| Formula | Symmetry | Case | Method | Remark | Result |
|---|---|---|---|---|---|
| AlNb₂C MAX phase | P6₃/mmc, No. 194 | - | PBE | - | near-Fermi-level density of states (DOS, window half-width ≈ 0.2 eV) 0.400 states/eV per atom |
| Ti2IrCu | P21/m | - | AM05 | - | near-Fermi-level density of states (DOS, window half-width ≈ 0.2 eV) 0.891 states/eV per atom |
| α-stannous oxide | P4/nmm, No. 129 | -0.8% isotropic strain within the (001) plane | PBE+D3(BJ) | - | near-Fermi-level density of states (DOS, window half-width ≈ 0.2 eV) 0.048 states/eV per atom; energy relative to the unstrained structure 1.393 meV per atom; average in-plane stress (tensile positive) -1.378 GPa |
| BiInNi₂ | P4mm, No. 99 | P = 4 GPa | PBEsol | - | near-Fermi-level density of states (DOS, window half-width ≈ 0.2 eV) 0.414 states/eV per atom; Fermi velocity averaged over the Fermi surface 5.362 10⁵ m/s |
| ordered Hf₀.₂₅Zr₀.₇₅Si | Pm, No. 6 | - | PBEsol | - | near-Fermi-level density of states (DOS, window half-width ≈ 0.2 eV) 0.258 states/eV per atom |
| HfMoS4 | - | sheet, +1.5% biaxial strain in its plane | rev-vdW-DF2 | - | near-Fermi-level density of states (DOS, window half-width ≈ 0.2 eV) 0.552 states/eV per atom; energy relative to the unstrained structure 5.819 meV per atom; mean in-plane stress (σxx + σyy)/2 (negative in compression) 1.944 N/m |
| ordered Cd₃P₁.₅As₀.₅ | R3̄m, No. 166 | - | PBE | doubtful | near-Fermi-level density of states (DOS, window half-width ≈ 0.2 eV) 0.128 states/eV per atom |
| AgZr₂ | I4/mmm, No. 139 | - | r2SCAN | - | near-Fermi-level density of states (DOS, window half-width ≈ 0.2 eV) 0.540 states/eV per atom; Fermi velocity averaged over the Fermi surface 4.345 10⁵ m/s |